Zr₃C₂N (P3̄m1, #164) / LDA / G: 190 GPa / Young modulus: 457 GPa
La₄Au₂O (Fd3̄m, #227) / r2SCAN+rVV10 / G: 24 GPa / Young modulus: 65 GPa
BaCrP₂O₇ (P1̄, #2) / r2SCAN+U / G: 25 GPa / Young modulus: 66 GPa
Ti4Ge3Si (P21/m) / PBEsol / G: 86 GPa / Young modulus: 216 GPa
cubic perovskite SrFeO₃ / r2SCAN+U / G: 103 GPa / Young modulus: 255 GPa
ZnAl2 (P-3m1) / r2SCAN / G: 30 GPa / Young modulus: 81 GPa
Si3As4 (I-42m) / r2SCAN / G: 44 GPa / Young modulus: 106 GPa
AgCu₂SbSe₄ (I4̄2m, #121) / r2SCAN+rVV10 / G: 17 GPa / Young modulus: 47 GPa